According to PW91, rutile SnO$_{2}$ (remark: doubtful: the gap is so narrow that the bands may be crossed or inverted) has a computed band-gap energy of 0.1 eV. Experimentally, it has a band gap of 3.7 eV (rutile, 0 K).
According to GGA-PBEsol, ZrSnGe$_{4}$Si$_{2}$O$_{16}$ [Cm] has a formation energy from the elements of -2.2 eV atom⁻¹.
According to r²SCAN, an ordered Ge$_{0.25}$Si$_{0.75}$(001) slab [P2/m] (H-capped slab of thickness 20.1 Å) (remark: doubtful: it includes the strain energy of another functional's geometry) has a surface energy referenced to the bulk and molecular H$_{2}$ of 0.262 J m-2.
According to rev-vdW-DF2, a $\mathrm{P_{Te}}$ center in PtTe [R$\bar{3}$m] (25% P-doped, under +1% (0001) epitaxial strain) has a ⟨d⟩ from the doped site to its 3 NNs of 2.400 angstrom and a change in average atomic volume of -4.891 %.
At the GGA-PBE level, a neutral $\mathrm{V_{O}}$ center (next to 1 Si) in ordered HfGe$_{0.5}$Si$_{0.5}$O$_{4}$ [I$\bar{4}$] (calculated in a cell of 24 atoms) shows a maximum host-atom displacement of 0.206 angstrom.
According to AM05, a neutral $\mathrm{V_{Cu}}$ center (12-fold site) in Cu$_{2}$Sb [P4/nmm] (Sb-rich limit, 24-atom supercell) (remark: doubtful: it includes the strain energy of another functional's geometry) has a defect formation energy of 0.6 eV.
At the r²SCAN level, an ordered In$_{0.4}$Ga$_{0.2}$Al$_{0.4}$P(010) slab [Cm] (thickness t = 6.0 Å) shows a VBM depth below vacuum of 5.7 eV.
According to DFT-LDA, GaAl$_{2}$PAs$_{2}$ [I$\bar{4}$m2] has a CBM effective mass of 0.10 mₑ.
At the GGA-PBEsol level, a $\mathrm{Sn_{In}}$ center (site 1 of 2) in InGaAlSb$_{3}$ [P1] (site fraction 1/4) shows a computed highest occupied to lowest unoccupied eigenvalue gap of 0.000 eV.
At the r²SCAN level, a $\mathrm{Hf_{Zr}}$ center in ZrV$_{2}$ [I4$_{1}$/amd] (1-in-8 doping, with +2.4% equibiaxial strain parallel to (001)) shows an electronic density of states near the Fermi level (within about 0.4 eV) of 1.683 states/eV per atom.
According to AM05, a thin film exposing the (111) face of Co (approximately 8 Å thick, with Fe on the outermost Co sites) has a total magnetic moment per atom of 2.0 μB/atom.
At the GGA-PBE level, the (11-20) surface of GeSi3C3Sn [P3m1] (6.8 Å film) shows a mean nearest-neighbor separation of 1.941 angstrom, a film thickness measured between the outermost atomic centers of 7.073 angstrom and a shortest interatomic distance of 1.769 angstrom.